| formula | space group | method | remark | ΔE_f [eV atom⁻¹] |
|---|---|---|---|---|
| hexagonal Bi3MnTb5 | P63/mcm, No. 193 | DFT (PBE) | - | -0.48 |
| Ag2PdSn | P4/nmm | DFT (r2SCAN) | doubtful: it includes the strain energy of another functional's geometry | -0.17 |
| tetragonal Al2CuRu | P4/mmm, No. 123 | DFT (LDA) | - | -0.50 |
| orthorhombic Al2Mo3Nb3 | Pmm2, No. 25 | rSCAN | doubtful: it includes the strain energy of another functional's geometry | -0.23 |